{"compound": "monoclinic hafnium oxide", "space_group": "P21/c", "method": "GGA-PBE", "shortest distance from Hf to another atom [Å]": 2.060}
{"compound": "Hf2N2O", "space_group": "C2/m", "method": "r²SCAN", "shortest distance from Hf to another atom [Å]": 2.044}